Computed values

Within r2SCAN + T-matrix and Boltzmann transport, H incorporated on the C sublattice (H_{C}) in zinc-blende SiC (neutral, off-center H, 1 unpaired electron, defect concentration 1×10²⁰ cm⁻³) (remark: this method missed its lab check; leaves out scattering by the defect's spin or reorientation; may not be converged in the phonon mesh) is found to have a lattice thermal conductivity κL at room temperature for a boundary mean free path of 20 nm of 26.9 W/mK, a lattice thermal conductivity κL at room temperature for a boundary mean free path of 100 nm of 52.0 W/mK and a lattice thermal conductivity κL at room temperature for a boundary mean free path of 1000 nm of 80.7 W/mK.